## Hf3PtAu2Zn3 (space group No. 189)
DFT-r2SCAN results
mean interband ε2 from 800 to 2500 nm: 29

## eta-MgZn2
DFT-r2SCAN results
mean interband ε2 from 800 to 2500 nm: 71

## Ti3WGa2 (space group No. 123)
DFT-r2SCAN results
mean interband ε2 from 800 to 2500 nm: 31

## BaZn3Ge2 (space group No. 12)
DFT-r2SCAN results
mean interband ε2 from 800 to 2500 nm: 32

## HfIr3Zn2 (space group No. 65)
DFT-r2SCAN results
mean interband ε2 from 800 to 2500 nm: 24

## MgPd5In2 (space group I4/mmm)
DFT-r2SCAN results
mean interband ε2 from 800 to 2500 nm: 26

## Pd5Cu2Au5 (space group No. 12)
DFT-r2SCAN results
mean interband ε2 from 800 to 2500 nm: 29

## BaGa2AlGe (space group No. 44)
DFT-r2SCAN results
mean interband ε2 from 800 to 2500 nm: 32

## Y2Ir2Ga3 (space group No. 12)
DFT-r2SCAN results
mean interband ε2 from 800 to 2500 nm: 29

## MoCr (space group Imma)
DFT-r2SCAN results
mean interband ε2 from 800 to 2500 nm: 28

## RaTeSe2 (space group No. 6)
r2SCAN+rVV10 results
mean interband ε2 from 800 to 2500 nm: 20

## VRh5Ir6 (space group Immm)
DFT-r2SCAN results
mean interband ε2 from 800 to 2500 nm: 101

## Zr6AlN (space group No. 148)
DFT-r2SCAN results
mean interband ε2 from 800 to 2500 nm: 39

## Zr2Zn2InGa (space group No. 187)
DFT-r2SCAN results
mean interband ε2 from 800 to 2500 nm: 26

## Ti4CuAuN2 (space group No. 187)
DFT-r2SCAN results
mean interband ε2 from 800 to 2500 nm: 46

## Pd5Sb (space group No. 65)
DFT-r2SCAN results
mean interband ε2 from 800 to 2500 nm: 45

## Sc5Sb4Se (space group No. 71)
DFT-r2SCAN results
mean interband ε2 from 800 to 2500 nm: 9.9

## Nb2MnRu (space group P4/mmm)
DFT-r2SCAN results
mean interband ε2 from 800 to 2500 nm: 41

## CaPd2P2 (space group No. 139)
DFT-r2SCAN results
mean interband ε2 from 800 to 2500 nm: 9.8

## Ta3Ir4Ga (space group Pmmm)
DFT-r2SCAN results
mean interband ε2 from 800 to 2500 nm: 25

## Y2In2Ga (space group C2/m)
DFT-r2SCAN results
mean interband ε2 from 800 to 2500 nm: 29

## Mo5Sb4 (space group I4/m)
DFT-r2SCAN results
mean interband ε2 from 800 to 2500 nm: 30

## HfPd6Au2 (space group No. 12)
DFT-r2SCAN results
mean interband ε2 from 800 to 2500 nm: 47

## Ni2AlSi3 (space group No. 20)
DFT-r2SCAN results
mean interband ε2 from 800 to 2500 nm: 22

## HfCrSi (space group P-62m)
DFT-r2SCAN results
mean interband ε2 from 800 to 2500 nm: 27

## RuIrSi2 (space group No. 8)
DFT-r2SCAN results
mean interband ε2 from 800 to 2500 nm: 13

## HoRhGe (space group No. 62)
DFT-r2SCAN results
mean interband ε2 from 800 to 2500 nm: 28

## Hf4GaAl (space group No. 124)
DFT-r2SCAN results
mean interband ε2 from 800 to 2500 nm: 27

## Ru4Ir5 (space group No. 139)
DFT-r2SCAN results
mean interband ε2 from 800 to 2500 nm: 60

## Ti2NbRh5 (space group Pbam)
DFT-r2SCAN results
mean interband ε2 from 800 to 2500 nm: 47

## Pt3CuSn (space group C2/c)
DFT-r2SCAN results
mean interband ε2 from 800 to 2500 nm: 32

## RhPd3Ge4 (space group No. 6)
DFT-r2SCAN results
mean interband ε2 from 800 to 2500 nm: 24